Simulation summary

Task: estimate the r2SCAN+rVV10 result for perovskite-phase BaTiO3 with Ca occupying 1 of the Ba sites and Hf occupying 1 of the Ti sites in 8 formula units (one quasi-random cell, stress-free, space group R3m) (remark: not checked against measurements).
Answer: VBM O fraction 0.99, normalized projection of the CBM onto Ti atoms 0.88 and normalized projection of the CBM onto O atoms 0.10

Q: What does r2SCAN+rVV10 give for anatase-phase TiO2 doped with 1 Ti-site and 1 interstitial Zn per 16-formula-unit cell (lowest arrangement found, stress-free, space group Pmm2) (remark: not checked against measurements; functionals give different space groups)?
A: The VBM O fraction is 0.77, the VBM Zn fraction is 0.21 and the normalized projection of the CBM onto Ti atoms is 0.96.

Task: estimate the r2SCAN+rVV10 result for rutile TiO2 with 3 Ti replaced by P and 1 by Li in a supercell of 16 formula units (lowest arrangement found, stress-free, space group P1) (remark: not checked against measurements; the rutile cell can't hold a distortion that may lower it).
Answer: VBM O fraction 0.97, normalized projection of the CBM onto Ti atoms 0.93 and normalized projection of the CBM onto O atoms 0.06